Compound  Symmetry  Theory  Formation energy [eV atom⁻¹]
trigonal Ca9Sn3O2 (calcium tin oxide)  P-3m1  r2SCAN  -1.44
Cs3Ba2UTe6  C2/m  r²SCAN+rVV10  -1.50
tetragonal ZrNi9Sb2 (zirconium nickel antimonide)  P4/mmm  r2SCAN  -0.20
tetragonal RbKMg2As2 (rubidium potassium magnesium arsenide)  P4mm  r²SCAN+rVV10  -0.84
monoclinic CuInF6 (copper indium fluoride)  C2/m  r²SCAN+rVV10  -2.20
orthorhombic Zr3NiIr2In2Al  Amm2  r2SCAN  -0.78
monoclinic YNb(PO4)2(SO4)  Cc  r2SCAN  -2.55
orthorhombic intermetallic Y6Ag2In  Immm  r2SCAN  -0.28
monoclinic TlGdSiSe4  P2_1  r²SCAN+rVV10  -1.15
hexagonal intermetallic LaFe2Al3  P6/mmm  r2SCAN  -0.27
La2CuN  Cmcm  r2SCAN  -0.78
TaNbO4  I41md  r2SCAN  -2.80
monoclinic intermetallic BaZn2  C2/m  r2SCAN  -0.21
monoclinic intermetallic Ag8InSn2  C2/m  r2SCAN  0.09
Mg4In7Al  P-3m1  r2SCAN  -0.04
hexagonal Sr3VN3 (strontium vanadium nitride)  P6_3/m  r2SCAN  -1.09